r2SCAN+U run on Ni3Pt5O12 (space group Immm) finished: density = 10.25 g/cm³, energy above competing phases = 17 meV/atom